DFT results

CuPdSn (I4/mmm) was studied in optB88-vdW (remark: doubtful: it includes the strain energy of another functional's geometry), where its formation energy equals -0.3 eV/atom.
TiNiPt$_{2}$AlGa (Pmm2, orthorhombic) (2/2 SL) was studied in DFT (PBEsol), where its formation energy equals -0.7 eV/atom.
Fe$_{3}$Co$_{3}$Pt$_{2}$ (Pmm2, orthorhombic) (1/1 SL) was studied in r2SCAN meta-GGA (remark: doubtful: it includes the strain energy of another functional's geometry), where its formation energy equals -0.1 eV/atom.
Within SCAN, Sr$_{2}$SiGeO$_{6}$ (P4/mmm, tetragonal) (1/1 SL) (remark: doubtful: it includes the strain energy of another functional's geometry) is found to have a formation energy of -2.8 eV/atom.
BaCa2Zn2CdIn (R3m) (1 + 1 superlattice) was studied in HSE06 hybrid DFT (remark: doubtful: it includes the strain energy of another functional's geometry), where its formation energy equals -0.3 eV/atom.
Within SOGGA, Co2CuAl3 (Cmmm) (remark: doubtful: it includes the strain energy of another functional's geometry) is found to have a formation energy of -0.5 eV/atom.
Hf$_{2}$Ti$_{2}$Te$_{3}$Se$_{3}$ (P$\bar{1}$, triclinic) (2/2 SL) was studied in SevenNet-l3i5 (machine-learned potential), where its formation energy equals -1.0 eV/atom.
Within HSE06+D3(BJ), NbMoS$_{4}$ (R3m, rhombohedral) (2/2 SL) is found to have a formation energy of -1.2 eV/atom.
ZrNbMo$_{2}$Si$_{2}$ (Pmn2$_{1}$, orthorhombic) was studied in HSE06 hybrid DFT, where its formation energy equals -0.7 eV/atom.
TaNbRu2Co2Al2 (P-4m2) (2 + 2 superlattice) was studied in optB88-vdW (remark: doubtful: it includes the strain energy of another functional's geometry), where its formation energy equals -0.5 eV/atom.
Within SevenNet-0 (machine-learned potential), Co$_{2}$NiCuAl$_{2}$In$_{2}$ (Pm, monoclinic) (2/2 SL) is found to have a formation energy of -0.2 eV/atom.
Within r2SCAN meta-GGA, MnPd$_{2}$Pt$_{2}$Ni$_{3}$ (P4/nmm, tetragonal) (2/2 SL) (remark: doubtful: it includes the strain energy of another functional's geometry) is found to have a formation energy of -0.2 eV/atom.
TaMoCoRh (Pmmm) was studied in PET-OMat-S (machine-learned potential), where its formation energy equals -0.2 eV/atom.
Within OFR2, Co$_{4}$PdPtNi$_{6}$ (P3m1, trigonal) (1/1 SL) (remark: doubtful: it includes the strain energy of another functional's geometry) is found to have a formation energy of 0.1 eV/atom.
PtAuAl (Cmmm) (1 + 1 superlattice) was studied in RPA@r²SCAN, where its formation energy equals -0.6 eV/atom.
NaCuMnTeSe (P3m1, trigonal) (3/3 SL) was studied in HSE06 hybrid DFT, where its formation energy equals -0.8 eV/atom.
CrB-type YGe was studied in RPA@r²SCAN, where its formation energy equals -1.0 eV/atom.
Within PET-OMat-S (machine-learned potential), CoRhPt$_{4}$ (Cmme, orthorhombic) (2/2 SL) is found to have a formation energy of -0.1 eV/atom.
Within r²SCAN-L, WCrNi (Imma, orthorhombic) (remark: doubtful: it includes the strain energy of another functional's geometry) is found to have a formation energy of 0.1 eV/atom.
Within SevenNet-l3i5 (machine-learned potential), L12 VRh$_{3}$ is found to have a formation energy of -0.4 eV/atom.
BaCuSb (P6$_{3}$/mmc, hexagonal) was studied in PET-OMat-S (machine-learned potential), where its formation energy equals -0.7 eV/atom.
Within PET-OMAD-S (machine-learned potential), TaNbAl$_{6}$ (P4/nmm, tetragonal) (2/2 SL) is found to have a formation energy of -0.4 eV/atom.
TaMoV2C2 (Pm) was studied in r2SCAN meta-GGA, where its formation energy equals -0.5 eV/atom.
Ti$_{3}$Au (P4/mmm, tetragonal) was studied in PET-OMat-S (machine-learned potential), where its formation energy equals -0.3 eV/atom.